First-principles data

formula, space group, functional, remark, ΔHf [eV/atom]
wurtzite SiGe, P63mc, PBE, -, 0.0
Ag3SbSe3, R3c, AM05, -, 0.0
ZnCd3O4, P-43m, PBE, -, -1.1
HfTi2, P-6m2, PET-OMAD-S (machine-learned potential), -, 0.1
TaMo, Cmmm, PBE, -, -0.1
NiCu2Au, P2/m, PBEsol, doubtful: it includes the strain energy of another functional's geometry, 0.0
GeSb2Se4, R3m, MACE-MPA-0 (machine-learned potential), doubtful: it includes the strain energy of another functional's geometry, -0.2
PbSn2Se3, P-3m1, PBEsol, -, -0.5